Computed values

| Compound | Space group | Theory | Result |
|---|---|---|---|
| Ag2 Cd1 Ge1 Se1 Te3 | Cm, no. 8 | the study of doping limits (r2SCAN+rVV10, against HSE06's band edges) | upper limit of the Fermi level under n-type doping, measured down from the CBM 0.23 eV; p-type dopability limit above the valence band edge 0.07 eV; lower of the two doping limits, each measured into the gap from its band edge 0.07 eV |
| TiS₃ (titanium sulfide) | P2₁/m, no. 11 | the study of doping limits (r2SCAN+rVV10, against HSE06's band edges) | upper limit of the Fermi level under n-type doping, measured down from the CBM -0.94 eV; p-type dopability limit above the valence band edge -0.74 eV; lower of the two doping limits, each measured into the gap from its band edge -0.94 eV |
| ordered PtSb₀.₅P₁.₅ | P2₁, no. 4 | the study of doping limits (r2SCAN+rVV10, against HSE06's band edges) | upper limit of the Fermi level under n-type doping, measured down from the CBM -1.00 eV |
| BeCdSn₂As₄ (beryllium cadmium tin arsenide) | I4̄2m, no. 121 | the study of doping limits (r2SCAN+rVV10, against HSE06's band edges) | upper limit of the Fermi level under n-type doping, measured down from the CBM -0.49 eV; p-type dopability limit above the valence band edge 0.01 eV; lower of the two doping limits, each measured into the gap from its band edge -0.49 eV |